Q: What does r²SCAN give for an O atom (bonded to 2 In and 1 Ga; 3.36 Å from the defect) at an O vacancy holding two H (charge +2; as one H on metal and a hydroxyl; the missing O was bonded to 1 In, 1 Ga and 1 Zn; nearest metals Ga at 1.8 Å, In at 2.4 Å, Zn at 2.5 Å, Zn at 3.0 Å and Ga at 3.6 Å) in amorphous InGaZnO4 (remark: not checked against measurements; a learned potential made the glass; without the cell's charged background, about 0.2 eV higher per unit of positive charge; with the core hole its sign may differ)?
A: The O 1s binding energy shift without final-state effects, relative to the O average in the defect-free film is 0.14 eV and the initial-state O 1s core-level binding energy shift relative to the same atom in the defect-free structure is -0.12 eV.

Task: estimate the r²SCAN result for an O atom (bonded to 3 Ga; 3.38 Å from the defect) at an O vacancy (charge 0; the missing O was bonded to 1 In and 2 Ga; nearest metals Ga at 1.6 Å, Ga at 1.7 Å, In at 2.0 Å, Ga at 3.0 Å and Ga at 3.3 Å) in amorphous In-Ga-Zn-O (In:Ga:Zn = 1:4:1) (remark: not checked against measurements; a learned potential made the glass; with the core hole its sign may differ).
Answer: O 1s binding energy shift without final-state effects, relative to the O average in the defect-free film 0.95 eV and initial-state O 1s core-level binding energy shift relative to the same atom in the defect-free structure 0.00 eV

Q: What does r²SCAN give for an O atom (bonded to 3 Ga; 2.83 Å from the defect) at an O vacancy holding one H (charge -1; as H on metal; the missing O was bonded to 1 In and 2 Ga; nearest metals Ga at 1.9 Å, In at 2.0 Å, Ga at 2.4 Å, Ga at 3.4 Å and Ga at 3.6 Å) in non-crystalline In-Ga oxide of metal composition In:Ga = 1:5 (remark: not checked against measurements; a learned potential made the glass; metals trap two of the electrons, and in HSE06 such forms are almost never as stable as charge +1; without the cell's charged background, about 0.2 eV higher per unit of positive charge; with the core hole its sign may differ)?
A: The O 1s binding energy shift without final-state effects, relative to the O average in the defect-free film is 0.33 eV and the initial-state O 1s core-level binding energy shift relative to the same atom in the defect-free structure is -0.09 eV.

Q: What does r²SCAN give for an O atom (bonded to 1 In and 2 Ga; 3.00 Å from the defect) at interstitial H (charge -1; as H on metal; nearest metals Zn at 1.7 Å, Ga at 1.7 Å, Ga at 3.1 Å, Ga at 3.4 Å and Zn at 3.5 Å) in amorphous In-Ga-Zn-O (In:Ga:Zn = 2:2:1) (remark: not checked against measurements; a learned potential made the glass; usually not the lowest form at this charge; without the cell's charged background, about 0.2 eV higher per unit of positive charge; with the core hole its sign may differ)?
A: The O 1s binding energy shift without final-state effects, relative to the O average in the defect-free film is 0.43 eV and the initial-state O 1s core-level binding energy shift relative to the same atom in the defect-free structure is 0.14 eV.

Task: estimate the r²SCAN result for an O atom (bonded to 1 In and 3 Zn; 2.66 Å from the defect) at an O vacancy (charge 0; the missing O was bonded to 4 Zn; nearest metals Zn at 1.5 Å, Zn at 1.8 Å, Zn at 1.9 Å, Zn at 2.8 Å and Zn at 3.3 Å) in amorphous In-Ga-Zn-O (In:Ga:Zn = 1:1:4) (remark: not checked against measurements; a learned potential made the glass; with the core hole its sign may differ).
Answer: O 1s binding energy shift without final-state effects, relative to the O average in the defect-free film 0.20 eV and initial-state O 1s core-level binding energy shift relative to the same atom in the defect-free structure 0.50 eV

Task: estimate the r²SCAN result for an O atom (neighbours Ga at 1.90 Å (which has 3 O), Zn at 2.00 Å (4 O), Zn at 2.00 Å (4 O), Zn at 2.03 Å (4 O); 2.86 Å from the defect) at an O vacancy holding one H (charge -1; as H on metal; the missing O was bonded to 1 Ga and 2 Zn; nearest metals Zn at 1.8 Å, Zn at 2.1 Å, Zn at 2.7 Å, Zn at 2.7 Å and Ga at 2.9 Å) in non-crystalline Ga-Zn oxide of metal composition Ga:Zn = 1:5 (remark: not checked against measurements; a learned potential made the glass; metals trap two of the electrons, and in HSE06 such forms are almost never as stable as charge +1; without the cell's charged background, about 0.2 eV higher per unit of positive charge; with the core hole its sign may differ).
Answer: O 1s binding energy shift without final-state effects, relative to the O average in the defect-free film 0.04 eV and initial-state O 1s core-level binding energy shift relative to the same atom in the defect-free structure -0.53 eV

Q: What does r²SCAN give for an O atom (bonded to 2 In and 1 Ga; 1.74 Å from the defect) at an O vacancy holding two H (charge +2; as one H on metal and a hydroxyl; the missing O was bonded to 3 In; nearest metals In at 2.0 Å, In at 2.2 Å, In at 2.2 Å, Ga at 3.0 Å and Zn at 3.1 Å) in amorphous In-Ga-Zn-O (In:Ga:Zn = 4:2:3) (remark: not checked against measurements; a learned potential made the glass; without the cell's charged background, about 0.2 eV higher per unit of positive charge; with the core hole its sign may differ)?
A: The O 1s binding energy shift without final-state effects, relative to the O average in the defect-free film is 0.44 eV and the initial-state O 1s core-level binding energy shift relative to the same atom in the defect-free structure is 0.81 eV.

Task: estimate the r²SCAN result for an O atom (bonded to 3 In and 1 Zn; 3.20 Å from the defect) at interstitial H (charge +1; as a hydroxyl; nearest metals Ga at 2.3 Å, Zn at 2.5 Å, In at 2.7 Å, Ga at 2.7 Å and Zn at 2.8 Å) in amorphous In-Ga-Zn-O (In:Ga:Zn = 2:1:1) (remark: not checked against measurements; a learned potential made the glass; without the cell's charged background, about 0.2 eV higher per unit of positive charge; with the core hole its sign may differ).
Answer: O 1s binding energy shift without final-state effects, relative to the O average in the defect-free film 0.22 eV and initial-state O 1s core-level binding energy shift relative to the same atom in the defect-free structure 0.12 eV

Task: estimate the r²SCAN result for an O atom (bonded to 2 Ga and 1 Zn; 3.32 Å from the defect) at an O vacancy (charge +2; the missing O was bonded to 2 Ga and 2 Zn; nearest metals Zn at 1.6 Å, Zn at 2.1 Å, Ga at 2.4 Å, Ga at 2.9 Å and Zn at 3.1 Å) in non-crystalline Ga-Zn oxide of metal composition Ga:Zn = 1:2 (remark: not checked against measurements; a learned potential made the glass; includes a lasting rearrangement of the glass; without the cell's charged background, about 0.2 eV higher per unit of positive charge; with the core hole its sign may differ).
Answer: O 1s binding energy shift without final-state effects, relative to the O average in the defect-free film 0.37 eV and initial-state O 1s core-level binding energy shift relative to the same atom in the defect-free structure -0.01 eV

Q: What does r²SCAN give for an O atom (neighbours In at 2.14 Å (which has 5 O), In at 2.16 Å (5 O), In at 2.18 Å (6 O), In at 2.24 Å (5 O)) in amorphous In2O3 (quenched structure 1, no defects) (remark: not checked against measurements; a learned potential made the glass)?
A: The O 1s binding energy shift without final-state effects, relative to the O average in the defect-free film is 0.32 eV.

Task: estimate the r²SCAN result for an O atom (bonded to 2 In, 1 Ga and 1 Zn; to 1 In and 2 Ga without the defect; 3.83 Å from the defect) at interstitial H (charge -1; as a hydroxyl; nearest metals Ga at 2.4 Å, In at 2.4 Å, In at 2.7 Å, Ga at 2.9 Å and In at 2.9 Å) in amorphous In-Ga-Zn-O (In:Ga:Zn = 5:1:3) (remark: not checked against measurements; a learned potential made the glass; the structure isn't a minimum in HSE06; metals trap two of the electrons, and in HSE06 such forms are almost never as stable as charge +1; includes a lasting rearrangement of the glass; without the cell's charged background, about 0.2 eV higher per unit of positive charge; with the core hole its sign may differ).
Answer: O 1s binding energy shift without final-state effects, relative to the O average in the defect-free film -0.14 eV and initial-state O 1s core-level binding energy shift relative to the same atom in the defect-free structure -0.51 eV

Task: estimate the r²SCAN result for an O atom (bonded to 2 In, 1 Ga and 1 Zn; 3.84 Å from the defect) at interstitial H (charge -1; as H on metal; nearest metals Zn at 1.6 Å, Ga at 1.8 Å, In at 3.1 Å, Ga at 3.2 Å and Ga at 3.2 Å) in amorphous In-Ga-Zn-O (In:Ga:Zn = 1:2:1) (remark: not checked against measurements; a learned potential made the glass; usually not the lowest form at this charge; without the cell's charged background, about 0.2 eV higher per unit of positive charge; with the core hole its sign may differ).
Answer: O 1s binding energy shift without final-state effects, relative to the O average in the defect-free film 0.17 eV and initial-state O 1s core-level binding energy shift relative to the same atom in the defect-free structure 0.03 eV

Task: estimate the r²SCAN result for an O atom (bonded to 4 In; 3.47 Å from the defect) at an O vacancy (charge 0; the missing O was bonded to 2 In and 2 Ga; nearest metals Ga at 1.8 Å, In at 1.9 Å, Ga at 2.2 Å, In at 2.7 Å and Ga at 3.3 Å) in amorphous In-Ga oxide (In:Ga = 3:1) (remark: not checked against measurements; a learned potential made the glass; it may ionize in a larger cell; with the core hole its sign may differ).
Answer: O 1s binding energy shift without final-state effects, relative to the O average in the defect-free film -0.04 eV and initial-state O 1s core-level binding energy shift relative to the same atom in the defect-free structure -0.05 eV

Task: estimate the r²SCAN result for an O atom (bonded to 3 Ga; 3.78 Å from the defect) at an O vacancy (charge +2; the missing O was bonded to 3 Ga; nearest metals Ga at 1.9 Å, Ga at 2.1 Å, Ga at 2.3 Å, Ga at 3.0 Å and Ga at 3.1 Å) in amorphous Ga2O3 (remark: not checked against measurements; a learned potential made the glass; includes a lasting rearrangement of the glass; without the cell's charged background, about 0.2 eV higher per unit of positive charge; with the core hole its sign may differ).
Answer: O 1s binding energy shift without final-state effects, relative to the O average in the defect-free film -0.84 eV and initial-state O 1s core-level binding energy shift relative to the same atom in the defect-free structure -0.31 eV

Task: estimate the r²SCAN result for an O atom (bonded to 1 In and 2 Zn; to 2 In and 2 Zn without the defect; 3.92 Å from the defect) at interstitial H (charge -1; as a hydroxyl; nearest metals Zn at 2.4 Å, Zn at 2.7 Å, In at 2.7 Å, In at 2.7 Å and In at 2.8 Å) in amorphous In-Ga-Zn oxide (In:Ga:Zn = 1:3:6) (remark: not checked against measurements; a learned potential made the glass; metals trap two of the electrons, and in HSE06 such forms are almost never as stable as charge +1; includes a lasting rearrangement of the glass; without the cell's charged background, about 0.2 eV higher per unit of positive charge; with the core hole its sign may differ).
Answer: O 1s binding energy shift without final-state effects, relative to the O average in the defect-free film -0.68 eV and initial-state O 1s core-level binding energy shift relative to the same atom in the defect-free structure -0.98 eV